formula  symmetry  system  theory  remark  E_form [eV per atom]
FeTi2Si2  #12  -  AM05  doubtful: it includes the strain energy of another functional's geometry  -0.8
ScAl2B3N6  Cm  -  MACE-MPA-0+D3(BJ) (machine-learned potential)  -  -1.1
GaNbO4  Pnc2  -  SevenNet-0 (machine-learned potential)  -  -2.3
Y2CoZn  #225  -  SCAN+rVV10  doubtful: it includes the strain energy of another functional's geometry  -0.2
Ti3Si4C7  R3m  -  LDA  doubtful: it includes the strain energy of another functional's geometry  -0.1
lithium gallium sulfide  #122  -  HSE06  -  -1.1
CrRh8  #139  -  r2SCAN  -  0.0
BaCa3Pd2O6  #5  -  MACE-MPA-0 (machine-learned potential)  -  -2.1
CsPb2F5  I4/mmm  -  SevenNet-l3i5 (machine-learned potential)  -  -2.5
La5P4Sb  #12  -  OFR2  doubtful: it includes the strain energy of another functional's geometry  -1.6
Zn4TeSe3  #107  -  r²SCAN+rVV10  -  -0.6
Zr3GaN  #63  -  PBEsol  -  -1.2
Ta3In  #123  -  PET-OMat-S (machine-learned potential)  -  0.1
In2SSe2  #12  freestanding sheet, layer count 1  r²SCAN+D3(BJ)  -  -0.6
Cd4Zn2Se5Te  #8  -  HSE06  -  -0.7
ZrNiZn3  P21/m  -  LDA  doubtful: it includes the strain energy of another functional's geometry  -0.3
HgZn4SeTe4  #160  -  TM  doubtful: it includes the strain energy of another functional's geometry  -0.3
tolovkite (IrSbS)  -  -  PBEsol  -  -0.6
In3GaAl2N4P2  #5  -  r2SCAN  -  -0.4
α-trizinc divanadate  -  -  r²SCAN+D3(BJ)  -  -2.2
Sc6AlGaO2  #69  -  SevenNet-l3i5 (machine-learned potential)  -  -1.4
Sc6Co3As2P  #5  -  PBEsol  -  -0.9
HfVO4  Pmc21  -  r2SCAN  doubtful  -3.1
ScAgGa  #71  -  BEEF-vdW  doubtful: it includes the strain energy of another functional's geometry  -0.3
Re2WNi12  #87  -  r²SCAN-L  doubtful: it includes the strain energy of another functional's geometry  -0.1
YbPd5  P6/mmm  -  r2SCAN  doubtful: two programs disagree under PBEsol  -0.5
Ti2Sn  #63  -  HSE06  doubtful: it includes the strain energy of another functional's geometry  -0.3
Ta2CSb2  #166  -  LDA  doubtful: it includes the strain energy of another functional's geometry  -0.3
La2ScTiO6  P21/c  -  PBEsol  -  -3.4
GeSiC3  #44  -  MS2  doubtful: it includes the strain energy of another functional's geometry  0.5
Pt5Ni4  C2/m  -  MACE-MPA-0 (machine-learned potential)  -  -0.1
Sc4IrCu2In  #166  -  r2SCAN  -  -0.6